## tetragonal (P42/nmc) ZrO2 supercell with 6.25 Sr atoms per 100 cation sites and 3.12 compensating vacancies per 100 O sites, with the dopants filling consecutive cation planes stacked along [001] of the polar phase, fully relaxed Zr30Sr2O62 supercell
r²SCAN+rVV10 results
remark: not checked against measurements; the tetragonal cell is distorted, and is tetragonal only on average
shortest pseudocubic lattice parameter: 5.130 angstrom
middle pseudocubic lattice parameter: 5.148 angstrom
longest cell edge in the pseudocubic setting: 5.176 angstrom

## gas-phase dissociation P(vinyl)⁻ (rearranged) → P⁻ + C2H3
ωB97M-V//ωB97X-D3(BJ) results
remark: not checked against measurements
dissociation energy D_0: 3.67 eV

## V_O–N complex near the a-Al2O3/a-InGaZnO4 interface, depth in a-InGaZnO4 = 1.5 Å, relative to interface 1
TASK results
remark: one site in one model; shallow levels aren't counted; the passivant doesn't stay bonded at the defect; the defect moves or rebonds away from this site; a nearby site is lower; a lower state of another sort isn't counted; includes a wider rearrangement of the stack; its depth differs with its charge
lowest-formation-energy charge state with the Fermi level at the valence band edge of amorphous InGaZnO4: 4 e
equilibrium defect charge in the n-type limit, EF = EC of amorphous InGaZnO4: -1 e

## bare amorphous InGaZnO4, O atom (in C5HF6O2; bonded to C, and to In of the surface) of reacted hexafluoroacetylacetone (enol) (split into C5HF6O2 (on In and Zn) and H (on O)), coverage 0.86 per nm²
r²SCAN+rVV10 results
remark: one small patch, and a learned potential made the glass; other products may be lower
r(O-C): 1.25 angstrom
O(adsorbate)-In(surface) bond distance: 2.30 angstrom
perpendicular height above the outermost heavy atom of the adsorbate-free substrate: 0.0 angstrom

## bare Ru(0001) substrate, ordered monolayer of the sulfonic acid C8H18O3S (R-SO3H → RSO3* + ½ H2, R = octyl), areal density 3.97 nm⁻², 1-molecule supercell
rev-vdW-DF2 results
remark: this kind of calculation missed its lab check; such changes were mostly too negative
ΔWF upon coating: -2.91 eV

## a free-standing (100) film of 6 cation layers cut from polar orthorhombic (Pca21) HfO2, polar axis c, with 2 NH3 taken up on each face per 25 Å² cell
r²SCAN+rVV10 results
remark: not checked against measurements; it may have no barrier to the lower form; only metastable
cation layer 1–2 spacing (surface layer = 1, avg. of both sides): 2.626 angstrom
cation layer 2–3 spacing (surface layer = 1, avg. of both sides): 2.620 angstrom
cation layer 3–4 spacing (surface layer = 1, avg. of both sides): 2.618 angstrom

## diamond cubic silicon [Fd-3m], tellurium-vacancy complex (V_Si–Te_Si), M_tot = 1 μ_B at q = -1, M_tot = 0 μ_B at q = -2
DD-r²SCAN results
remark: it has rearranged away from the named sites
total mass-weighted distortion ΔQ (-1/-2): 9.42 amu^½ Å
largest shift in atomic position between the relaxed -1 and -2 charge states: 0.76 angstrom

## reaction Ru(tmm)(CO)2* → Ru(tmm)(CO)* + CO* on Al-terminated RuAl(100), tmm: trimethylenemethane
optB88-vdW//rev-vdW-DF2 results
remark: the same calculation in rev-vdW-DF2 missed its lab check; a bond is so stretched that an adsorbate may be little more than its pieces; the barrier may be far too high, as the path may not begin at the reactant's lowest pose
Ea from the adsorbed reactant: 1.34 eV